DFT results

Within r²SCAN+rVV10, the band of the Ge-Si stretch of SiH bonded to two Cl and Ge (mixed with the skeletal bend at SiH bonded to two Cl and Ge; one mode per cell) at the reacting site after the step SiH2Cl2(g) → SiHCl2* + H* (at two bonded surface atoms (bare Ge and bare Ge)) on otherwise H-covered Si(110) (1.3 nm² cell) (remark: the product may have lower forms) is found to have an average bond length for the stretching mode of 2.399 angstrom, a longitudinal interatomic force constant (Cartesian IFC) of the bond of 7.9 eV/Å² and a portion of the band attributable to the stated motion of 63 %.

Within DFT-PBEsol, Ag segregated to the Σ11 (332)[1-10] symmetric tilt GB in face-centred cubic Cu (0.83 solute atoms per nm²) (remark: the same calculation in r2SCAN missed its lab check) is found to have a most negative segregation energy among the sites, from the most stable site in bulk Cu (negative = attractive) of -0.45 eV.

the second transition state in the aqueous cleavage of the Si-C bond of Si(CH2SiH3)(OH)2-CH2SiH3 (a cluster model of SiC or SiCO) by F⁻ (3 further explicit waters, etchant at 1 mol/L, associative path; at this point: Si-C breaks and H transfer) was studied in ωB97M-V/SMD//B3LYP-D4, where its Si(central)–C(leaving) Wiberg index equals 0.15, its IAO charge on the central Si atom equals 1.84 e and its IAO charge q(C) of the leaving atom equals -1.22 e.

Within ωB97M-V//ωB97X-D3(BJ), gaseous GaH3(OMe2) (name: (dimethyl ether)trihydridogallium) (remark: not checked against measurements) is found to have a VIE of 10.07 eV and an adiabatic ionization energy of 8.93 eV.

wurtzite-type AlN with scandium substituted on 16.7% of the cation sites ((0001) film at +1% biaxial strain, one quasi-random Al40Sc8N48 cell) was studied in r²SCAN+rVV10, where its crystal volume per cation-sublattice site equals 22.11 Å^3, its c/a axial ratio equals 1.541, its average internal cell parameter u, in units of c equals 0.3913 and its (σxx + σyy)/2 with z along the plane normal, tensile positive equals 3.7 GPa.

Within LAK on r²SCAN geometries, a Ga atom (with a share of the trapped electrons; neighbours O at 1.89, 1.92 and 1.92 Å; nearest metal Zn at 2.53 Å; 1.62 Å from the defect) at an O vacancy (charge 0; the missing O was bonded to 1 In, 1 Ga and 1 Zn; nearest metals Ga at 1.6 Å, Zn at 1.7 Å, In at 2.3 Å, In at 3.0 Å and Zn at 3.1 Å) in amorphous In-Ga-Zn oxide (In:Ga:Zn = 4:2:3) (remark: such values missed their lab check; a learned potential made the glass) is found to have a ⁷¹Ga quadrupolar coupling constant C_Q of -18.1 MHz and an EFG asymmetry parameter η of 0.70.

Within r²SCAN+rVV10, the head-to-tail 90° (011) wall in oIII-phase (Pca21) Hf₀.₇₅Zr₀.₂₅O₂ (a twin that exchanges b and c, by the operation (a,c,-b), cations ordered with one Zr in each 12-atom cell) (remark: not checked against measurements) is found to have a polarization change across the domain wall, O staying in its cation tetrahedron of 76.6 μC/cm² and an interfacial expansion normal to the DW of 8 pm.

The carbon-phosphorus pair (C_Si–P_Si) in beta-Si₃N₄ (charge 0, C1 symmetry, local vibrational mode: the 2nd highest of 4, mostly of atoms other than the defect's P and C, in a phonon gap) was studied in DFT-r2SCAN (remark: its lab check passed, but had no case like this), where its harm. freq. equals 828 1/cm.

The argon interstitial (Arᵢ) in orthorhombic ZrO₂ in Pca2₁, no. 29 (with the pure elements as reservoirs) was studied in r²SCAN with HSE06 band edges (remark: a lower state may be missing; not checked against measurements), where its ΔHf (EF = E_VBM + Eg/2) equals 6.87 eV and its preferred defect charge q with the electron chemical potential at mid-gap equals 0.00 e.

The reaction O-H* + Ru(EtCp)(dmpd) → O-Ru(dmpd)* + EtCpH (Ru(EtCp)(dmpd) = (2,4-dimethylpentadienyl)(ethylcyclopentadienyl)ruthenium) on non-crystalline SiO₂ with 4.1 surface OH groups per square nanometer (1.45 nm² cell) was studied in r²SCAN+rVV10 (remark: this method missed its lab check on barriers; an approximate top, which may be no true saddle; one patch of a glass that a learned potential made; the saddle may be that of another motion; the slab has a lower form), where its Ea from the adsorbed state equals 1.46 eV and its ΔETS (vs. separated reactants) equals 0.22 eV.

the gas-phase reaction Hdmap → CH3NCH2CH(CH3)OH + CH3 (Hdmap: 1-dimethylamino-2-propanol) was studied in optB88-vdW//PBE0-D3(BJ) (remark: not checked against measurements), where its ΔH_rxn at 298 K equals 310.9 kJ/mol.

Within r²SCAN+rVV10, the reaction Si-CH3 + H2S → Si-SH + CH4 of one molecule with one Si-CH3 bond in amorphous SiCN:H dielectric whose H atomic fraction is 39% (represented by Si₃₆N₂₂C₂₈H₅₄) (at one 1.87 Å bond picked for a low transition state, with the attacked Si bonded to 1 N and 3 C, and the leaving C to 3 H and 1 Si at angles of 111°, 111° and 112° to the bond, with the molecule beside it, before it reacts) (remark: the glass is a bond-switching model) is found to have a net atomic charge on the attacked Si (Bader) of 2.88 e, a q_Bader(leaving C) of -0.71 e, a Bader charge on the S atom of the molecule of 0.07 e and a partial charge (Bader) on the transferred H of -0.03 e.